compound; symmetry; system; functional; remark; result
gas-phase dissociative ionization e⁻ + Co(C2Me2)(CO)2(NO) → Co(C2Me2)(CO)(NO)⁺ + CO + 2 e⁻; -; C2Me2: 2-butyne; PBE0-D3(BJ)//ωB97X-D3(BJ); not checked against measurements; thermodynamic threshold energy at 0 K 7.80 eV
elemental tantalum; P42/mnm, No. 136; vacancy-trapped sulfur, the lowest of the inequivalent Ta sites, S next to 8 Ta, including the vacancy's formation, S taken from H2S with release of H2; PBEsol on rescaled r²SCAN geometries; not checked against measurements; "dissolution energy neglecting zero-point vibrations -0.64 eV; solution energy with zero-point vibrational energy (ZPVE) evaluated at the r2SCAN level -0.73 eV"
InSb (F-43m) with Zn on 6.25% of the In sites (9.0×10²⁰ cm⁻³); -; periodic array of neutral dopants, at the undoped r2SCAN+rVV10 lattice, site symmetry -43m; DFT (r2SCAN); not checked against measurements; "average bond length around Zn 2.658 Å; magnitude of the Zn off-centring from the lattice site 0.00 Å; mean nearest-neighbour distance at the substitution site in the pristine host 2.824 Å"
C at the Σ9 (114)[1-10] symmetric tilt boundary in face-centred cubic Ir; -; interstitial, 3.19 solute atoms per nm²; PBEsol + spin-orbit coupling + Landauer transport; "the same calculation in r2SCAN missed its lab check on pure metals' clean boundaries; a lower structure may exist; may not be converged"; "ΔRA relative to the clean boundary 0.079 fΩ m²; RA 0.663 fΩ m²; average probability of electron reflection 56.4 %; ballistic Landauer conductance per unit area 0.8503 ×10¹⁵ S/m²"
CoCp(CO)2 adsorbed on GaN(0001), with OH on three in four of the top Ga atoms and H2O on the rest; -; coverage 0.95 per nm², intact; rev-vdW-DF2//r²SCAN+rVV10; "not checked against measurements; the slab has an unscreened polarization field; the surface is metastable, as it has a lower form"; adsorption energy E_ads (negative = exothermic) -0.53 eV
Zr2Al2O7 glass; -; one Kr atom, at one cell's bottleneck, in a ring of 2 Al, 3 Zr and 5 O atoms, centred 1.44 Å from the nearest atom of the undisturbed glass, closest contact Kr to O 2.47 Å; transition-state theory on r²SCAN+rVV10; "not checked against measurements; a learned potential made the glass; bonds of the glass change; a lower path may be missing; uncertain by an order of magnitude or more; a real film may be far more permeable"; "log₁₀[P/(mol m⁻¹ s⁻¹ Pa⁻¹)] (that cell, dilute gas, 25 °C) -137.1; log₁₀[P/(mol m⁻¹ s⁻¹ Pa⁻¹)] (that cell, dilute gas, 200 °C) -91.9; log₁₀[P/(mol m⁻¹ s⁻¹ Pa⁻¹)] (that cell, dilute gas, 400 °C) -68.9"
gaseous Mn(EtCp)(OH)⁻; -; anion of: (ethylcyclopentadienyl)(hydroxo)manganese; ωB97M-V//ωB97X-D3(BJ); spin-contaminated; spin multiplicity of the ground state 5
β-gallium sesquioxide; C2/m, No. 12; N_O-V_O pair, on the O site with 4 Ga neighbours at a mean 2.01 Å and the O site with 4 Ga neighbours at a mean 2.01 Å, net spin 1 μB at charge +2 and 0 μB at charge +1, in a metastable form at charge +2; HISS + one-dimensional multiphonon theory with HSE06 coupling; "the host also self-traps holes; from an extrapolated curve; the repulsion is overstated; such values missed their lab check badly, and real capture can be far faster"; σp (direct multiphonon, 300 K, q = +1) 1.2e-19 cm²
reaction AlH(EtCp)* → Al(EtCp)* + H* on Al/Ru-terminated RuAl(110); -; -; RPBE//rev-vdW-DF2; "this method puts whole depositions too far uphill; an adsorbate's ring lies on the surface, and has nearly left its metal"; ΔE_rxn (species adsorbed separately) -0.73 eV
zirconium(IV) oxide; P42/nmc, No. 137; tetragonal structure, in tension along [110], other stresses relaxed; DFT (r2SCAN); past the first instability in r2SCAN; "separation of the zirconium–oxygen neighbours most extended by the load at 20% applied tensile strain 2.677 Å; separation of the zirconium–oxygen neighbours most extended by the load at 22.5% applied tensile strain 2.721 Å; separation of the zirconium–oxygen neighbours most extended by the load at 25% applied tensile strain 2.773 Å; separation of the zirconium–oxygen neighbours most extended by the load at 27.5% applied tensile strain 2.822 Å; separation of the zirconium–oxygen neighbours most extended by the load at 30% applied tensile strain 2.877 Å; separation of the zirconium–oxygen neighbours most extended by the load at 32.5% applied tensile strain 2.929 Å"
the reaction SiHCl3* → SiCl3* + H* on Ni/Si-terminated NiSi(111) precovered with 6.9 Cl per nm²; -; 1.16 nm² cell; r²SCAN+rVV10//rev-vdW-DF2; "the same calculation in rev-vdW-DF2 missed its lab check on clean surfaces' barriers; the barrier may be too high, as the path starts above the reactants' lowest state; the layer rearranges into a higher form than its reference, and a lower one may exist; it binds differently on the clean surface"; coverage-induced shift of the transition-state energy from its clean-surface value, both relative to the gas phase 0.86 eV
polar Pca2_1 Hf0.5Zr0.5O2(111) slab between the (0001) faces of two ruthenium electrodes shorted together; -; 6 cation planes thick, ordered alloy, hcp Ru strained to fit the film, abrupt single-domain model, polarization counted from cubic fluorite, with Ge in place of all the outermost cations at its top interface, polarized toward the top interface; RPBE on r²SCAN+rVV10 geometries; "not checked against measurements; the film became distorted at an interface"; shift in the top-electrode electron injection barrier, referenced to the stoichiometric interface 0.26 eV
amorphous gallium zinc oxide with an atomic Ga:Zn ratio of 2:1; -; O atom (of those within 4 Å) whose 1s level changes most at an O vacancy (charge 0); r²SCAN ΔSCF; "not checked against measurements; a learned potential made the glass; some sites include a lasting rearrangement of the glass"; mean O 1s binding-energy shift of the 3 sites coordinated by 1 Ga and 3 Zn, referenced to the mean for O in the defect-free film 0.08 eV
InGaZnO4 in the amorphous phase; -; "In atom (with a share of the trapped electrons; neighbours O at 2.10, 2.17, 2.21 and 2.33 Å; H at 1.93 Å; nearest metal In at 2.98 Å; 1.68 Å from the defect) at an O vacancy holding one H (charge -1; as H on metal; the missing O was bonded to 3 In; nearest metals In at 1.7 Å, In at 1.8 Å, In at 2.2 Å, Zn at 3.1 Å and In at 3.2 Å)"; r²SCAN ΔSCF; "not checked against measurements; a learned potential made the glass; it may ionize in a larger cell; metals trap two of the electrons, and in HSE06 such forms are almost never as stable as charge +1; without the cell's charged background, about 0.2 eV higher per unit of positive charge"; XPS chemical shift ΔEb of the In 3d level relative to its mean in the defect-free film -0.67 eV
OsAl; Pm-3m; free-standing 1.21 nm diameter [110] nanowire, 36 atoms per repeat, as Al18Os18; PBEsol on rescaled r²SCAN geometries; not checked against measurements; "excess energy with respect to bulk at 0 K 0.852 eV atom⁻¹; excess energy normalized by the nominal surface area at 0 K 3.06 J/m^2"
zirconium(III) nitride; Fm-3m, No. 225; in compression along [100], other stresses relaxed; DFT (r2SCAN); "not checked against measurements; in r2SCAN an instability sets in before the peak"; "theoretical compressive strength at the first true-stress peak 359.6 GPa; engineering compression strain ε_peak corresponding to the peak stress 23.5 %; theoretical strength as a fraction of the modulus of elasticity E 0.725"
tetragonal rutile tin(IV) oxide; -; Ga_Sn-Sb_Sn pair, charge +1, spin 1/2, about Cs symmetry, nucleus: Sn with 6 O at 2.07 Å, 4.66 Å from the atom with the most spin; hybrid DFT (HSE06); the isotropic part lacks core polarization; "smallest-magnitude principal value of the ¹¹⁹Sn hyperfine tensor 14.0 MHz; intermediate-magnitude principal value of the ¹¹⁹Sn hyperfine tensor 14.0 MHz; principal ¹¹⁹Sn hyperfine coupling constant of largest magnitude 15.2 MHz"
elementary step BH3* → BH2* + H* on O-covered Ru(0001) with 11.8 preadsorbed O atoms per nm²; -; 1.02 nm² cell; rev-vdW-DF2; -; "stretched B-H bond length in the TS geometry (bond breaking) 1.79 Å; imaginary frequency of the transition state (magnitude, rigid slab) 396 cm⁻¹; Bader charge on the adsorbate in the transition state (net) -0.04 e; E_ZPE(TS) − E_ZPE(IS) -0.08 eV"
alpha-cristobalite SiO2 (101) surface carrying 4.9 × 10¹⁴ single silanols/cm²; -; "band of the Si-O stretch of OH bonded to Si (mixed with the bend of OH bonded to Si; motion of the slab's own bonds; 7 modes per cell) at the reacting site before the step O-H* + Si(nPr)(OMe)3 → O-Si(OMe)3* + C3H8, 1.6 nm² cell"; rev-vdW-DF2; not checked against measurements; out-of-plane IR intensity per cell 490 km/mol
4H-carborundum; P63mc, No. 186; As_Si-B_Si pair, 4H polytype, charge 0, on the Si site with 4 C at 1.88 to 1.89 Å and the Si site with 4 C at 1.89 to 1.90 Å, atom: C with 1 B at 1.77 Å, 2 Si at 1.90 to 1.91 Å and 1 As at 1.93 Å, 1.8 Å from the defect; HSE06 ΔSCF on r²SCAN geometries; such values missed their lab check; "C 1s binding energy shift with respect to the corresponding site in the pristine bulk 0.59 eV; C 1s core-level binding energy shift relative to the average over C sites in the perfect crystal 0.61 eV"
rearranged form of amorphous HfO2 with F, then modified (O replaced by 2 F: 2.5 per nm²); -; recoil ejection of HfF4 from the surface, kick along the outward normal to the group HfF4 as a whole with ligands that it shared with its neighbours, which has 1 Hf-F, 1 Hf-O and 3 F-Hf bonds to the surface and whose Hf lies 1.86 Å below the highest atom, 1.19 nm² cell at 0 K, one trajectory after a recoil of 9.157 eV; r²SCAN molecular dynamics; "may be off, as the trajectory didn't conserve energy well; a learned potential made the glass"; maximum slab-atom displacement d_max as the HfF4 clears the surface 2.53 Å
regular silicon-silicon bond near the interface of SiO2 with (001) silicon (structural model 3); -; 1.6 Å into the Si from interface 1, total charge 0, reaction: Si-Si + HCl → Si-Cl + H-Si; HISS; "one path at one site in one model; not checked against measurements"; reaction energy (negative = exothermic) 0.49 eV
bare AlN(10-10) surface; -; "surface Al atom (bonded to 3 N, and to F of the adsorbate; level with the adsorbate-free surface's top heavy atom; one of 4 alike) beside reacted MoF6 (split into F4Mo (on Al and N) and 2 × F (on Al)), coverage 1.08 per nm²"; r²SCAN ΔSCF on r²SCAN+rVV10 geometries; "its lab check passed, but had no case like this; other products may be lower"; "Al 2p3/2 CLS relative to the substrate component 0.57 eV; Al 2p3/2 CLS in the initial-state approximation, relative to the substrate peak 0.27 eV; Al 2p3/2 final-state shift vs. the substrate line 0.30 eV"
reaction Rh(CH2CHCHCH2)(Cp)* → Rh(cyclo[CCHCHCHCH])(CH2CHCHCH2)* + H* on Rh(211); -; -; harmonic transition-state theory on optB88-vdW//rev-vdW-DF2; "the same calculation in rev-vdW-DF2 missed its lab check on barriers; an adsorbate's ring lies on the surface, and has nearly left its metal"; log10 kb (s⁻¹ per site, unit coverages) at 300 °C 0.1
bilayer of HfSSe (S-Hf-Se from the bottom) in AbC AcB stacking; -; sites lettered from the bottom, anions in capitals; DFT (LDA); not checked against measurements; "interlayer spacing d (between the facing atomic planes) 2.950 Å; electrostatic potential jump from the vacuum below to the vacuum above 4.2 mV; interlayer C-mode frequency (rigid-layer approximation) 11.8 cm⁻¹; rigid-layer LBM frequency 29.3 cm⁻¹"
amorphous indium gallium oxide with an atomic In:Ga ratio of 1:5; -; "Ga atom (neighbours O at 1.86, 1.89 and 1.92 Å; H at 1.56 Å; nearest metal In at 3.12 Å; 1.56 Å from the defect) at an O vacancy holding one H (charge +1; as H on metal; the missing O was bonded to 1 In and 2 Ga; nearest metals Ga at 1.8 Å, In at 2.3 Å, Ga at 3.0 Å, Ga at 3.6 Å and Ga at 3.7 Å)"; LAK ΔSCF on r²SCAN geometries; "not checked against measurements; a learned potential made the glass; includes a lasting rearrangement of the glass; without the cell's charged background, about 0.2 eV higher per unit of positive charge"; XPS chemical shift ΔEb of the Ga 2p level relative to its mean in the defect-free film 0.03 eV
gallium monoarsenide; -; B_Ga-V_Ga pair, charge 0, spin 3/2, about Cs symmetry, nucleus: As with 4 Ga at 2.45 to 2.47 Å, 7.27 Å from the atom with the most spin, mean of 2 alike; r²SCAN on HSE06 geometries; "the ground state is unsure; the isotropic part lacks core polarization; in a test radical the isotropic part was over 25% off the all-electron value"; "Fermi contact hyperfine constant of ⁷⁵As 12.7 MHz; ⁷⁵As anisotropic HFCC (A∥ − A_iso)/2 5.57 MHz"
aqueous cleavage of the Si-B bond of SiH2(OH)-BH3⁻ (a cluster model of boron-doped silicon) by F⁻ with NH4⁺; -; 3 further explicit waters, etchant at 1 mol/L, its parts already together, direct path with no adduct; PBE0-D3(BJ)/SMD//B3LYP-D4; this method missed its lab check; "Gibbs free energy of the reactant complex relative to the separated reactants at 25 °C 19.4 kJ/mol; free energy of the first TS referenced to the isolated reactants, 2 H transferred, T = 25 °C 116.5 kJ/mol; G(INT1) − G(separated reactants) at 25 °C with the bond intact 61.7 kJ/mol; free energy of the second transition state (2 hydrogen transfers) with respect to the isolated reactants at 25 °C 65.9 kJ/mol; G(INT2) − G(separated reactants), bond intact, 25 °C 54.4 kJ/mol; Gibbs energy of the third transition state relative to the separated reactants (Si-F forms and Si-B breaks, 25 °C) 68.1 kJ/mol"
o-HfO2 (Pca21) with 12.5 cation % Y filled layer by layer into adjacent cation planes stacked along [001] and compensating vacancies at 3.12% of the O positions; -; stress-free, Hf28Y4O62 cell, uniform polarization reversal with oxygen crossing the cation planes, through Pbcm; DFT (r2SCAN); "not checked against measurements; a more distorted form of the stress-free polar phase is lower; includes an atom's hop to another site"; "polarisation switching barrier 182.8 meV per formula unit; reaction energy of polarization switching, E_final − E_initial, without dopant rearrangement 20.8 meV per formula unit; spontaneous polarisation along c, taken as half the switched charge 72.2 μC/cm²"
indium monophosphide; -; Pd_In defect, in its lowest form at each charge; hybrid DFT (HSE06); "the same atoms are lower as another defect; the spin is unsure"; "lowest principal value of the defect elastic dipole, q = +1, Fermi energy at the valence-band maximum (expansion positive) -8.3 eV; intermediate principal value of the elastic dipole tensor (positive = expansive) for charge state +1, Fermi level at the VBM -3.8 eV; largest principal elastic dipole component, q = +1, Fermi level referenced to and set at the VBM (positive sign for lattice dilation) -3.6 eV"
amorphous In-Ga-Zn oxide (In:Ga:Zn = 1:2:1); -; "O atom (bonded to 1 In and 2 Ga; to 2 In and 2 Ga without the defect; 3.38 Å from the defect) at an O vacancy holding one H (charge +1; as H on metal; the missing O was bonded to 1 In and 2 Ga; nearest metals Ga at 1.8 Å, Ga at 2.2 Å, In at 3.3 Å, In at 3.4 Å and Ga at 3.5 Å)"; DFT (r2SCAN); "not checked against measurements; a learned potential made the glass; without the cell's charged background, about 0.2 eV higher per unit of positive charge; with the core hole its sign may differ"; "O 1s BE shift (initial state only) vs. mean O BE of the defect-free film 0.51 eV; initial-state O 1s core-level shift (CLS) from the same atom's binding energy in the pristine structure -0.16 eV"
pristine Mo(110) slab; -; "band of the up-and-down vibration of H bonded to three Mo (mixed with the in-plane vibration of H bonded to three Mo; the higher in wavenumber of 2 such; one mode per cell) at the reacting site before the step SiH2* → SiH* + H* (earlier: SiH4 dissociates at its bond to H, then the fragment gives H to the face), 1.1 nm² cell"; r²SCAN+rVV10; -; relative contribution of the named vibration to the band 65 %